First-principles data

Within DFT-PBEsol, AuCaAs (P63mc) is found to have a minimum optical phonon frequency ω_min at the Γ point (imaginary modes negative) of 54.04 cm-1.
Au4Pd4Hf (I4/mmm) was studied in DFT-PBEsol, where its volume per atom equals 16.0 A^3/atom.
WCo2Pt (I-4m2) was studied in PBEsol+DMFT, where its highest long-lived on-site d-electron moment in the paramagnetic (PM) phase equals 0.557 Bohr magnetons, its largest instantaneous d-shell magnetic moment equals 1.525 Bohr magnetons and its mass enhancement m*/m equals 1.674.
Within DFT-HSE06, a neutral Br-on-In antisite (Br_In) (site 2 of 2) in PbIn2CaBr6 (R3) (30 atoms/cell) is found to have a calculated gap between the highest occupied and lowest unoccupied levels of 1.828 eV.
Within vdW-DF3-opt2, the SbAs2Se6(110) surface (C2/c) (15.8 Å thick) is found to have an electron work function of 5.04 eV.
A neutral Si self-interstitial (Si_i) in Si5C (P2/m) (24 atoms/cell) was studied in GFN1-xTB (tight binding), where its density of electronic states g(E) within roughly 0.4 eV on either side of the Fermi level equals 0.132 states/eV per atom.
Within TASK, NbRbI6 (R-3) (remark: doubtful) is found to have an orientationally averaged effective hole mass (harmonic average) of 0.620 m₀.
SnCa3Ge5P6 (Cm) was studied in r²SCAN+rVV10, where its density equals 4.127 g/cm^3, its average distance from each atom to its closest neighbor equals 2.579 angstrom, its a equals 6.671 angstrom, its b equals 11.56 angstrom, its c-axis lattice parameter equals 8.518 angstrom and its β (conventional cell) equals 105.1 °.
the ordered Mg0.5Zn0.5Sc(110) surface (P4mm) (11.1 Å thick) was studied in r²SCAN-L (remark: doubtful: it includes the strain energy of another functional's geometry), where its surface energy per unit area equals 1.07 J m⁻².
Ga substituting for Zn (next to 3 Pd) in Ba4PdCuZn2 (P-6m2) (1 in 8) was studied in vdW-DF3-opt1, where its density of electronic states g(E) within roughly 0.4 eV on either side of the Fermi level equals 0.864 states/eV per atom.
Within rev-vdW-DF2, B substituting for Si (B_Si) (next to 4 Si) in GeSi2 (P2/m) (6.25% B doping) is found to have a calculated largest gap near E_F of 0.456 eV and a calculated gap between the highest occupied and lowest unoccupied levels of 0.000 eV.
Within DFT-PBEsol, Co2RhIr (I-4m2) is found to have a density of electronic states g(E) within roughly 0.2 eV on either side of the Fermi level of 1.339 states/eV per atom, a Fermi velocity averaged over the Fermi surface of 3.416 10⁵ m/s, a spin polarization around the Fermi energy of -9.45 %, a Hill shear modulus of 163.4 GPa, a VRH Young's modulus of 409.6 GPa and a stiffness matrix element C11 of 412.0 GPa.